HSE run on SrAs2O4 (space group C2/m) finished: calculated direct band gap = 5.01 eV, calculated band gap with SOC = 4.94 eV
HSE run on Sr3LaZnRuO8 (space group Amm2) finished: calculated direct band gap = 2.65 eV
HSE run on Rb2LiRhF6 (space group R-3m, #166) finished: calculated direct band gap = 4.49 eV, calculated band gap with SOC = 4.38 eV, calculated smallest direct gap including spin–orbit coupling (SOC) = 4.38 eV
HSE run on PaOCl2 (space group Pbam, #55) finished: calculated direct band gap = 2.51 eV